First-principles data

Ir3Zn2Ga2 [R-3m] | r2SCAN meta-GGA | cell volume per atom: 15.0 Å³/atom
HfTe3 [Cmcm, no. 63] | r2SCAN+rVV10 | Hf-5d N(EF) per eV per Hf atom: 0.17 | Te-5s N(EF) per eV per Te atom: 0.014 | Te-5p N(EF) per eV per Te atom: 0.27
HgAgSBr [Pmma, no. 51] | r2SCAN+rVV10 | hole effective mass along b: 1.1 m_e | hole mass parallel to the c-axis: 2.3 m_e | hole mass along the a-axis: 2.7 m_e
PtThH [P2_1/m, no. 11] | r2SCAN meta-GGA | resistivity–mean free path product along the worst axis: 20.9 ×10⁻¹⁶ Ω m²
Cr4Na3F12 [R-3, no. 148] | HSE06 hybrid DFT | computed minimum direct band gap: 2.63 eV
Al2Na2Se3 [C2/m, no. 12] | r2SCAN shifted to the HSE06 gap | E_onset (direct absorption, α = 1/μm): 2.91 eV | computed energy difference ΔE (absorption onset minus band gap): 0.30 eV | E_onset (direct absorption, α = 10/μm): 3.43 eV | direct-transition absorption coefficient α(589 nm): 0.00 per μm | photovoltaic efficiency limit of a 0.5 μm film from direct optical transitions: 5.2 %
ZnGa3Al [P-1] | r2SCAN meta-GGA | average Bader charge of Zn: -0.07 e | average Bader charge of Ga: -0.27 e | average Bader charge of Al: 0.88 e
InTlPo2 [I4/mcm, no. 140] | r2SCAN+rVV10 | effective mass of electrons in the (001) plane: 0.18 m_e | electron effective mass along the c axis: 0.11 m_e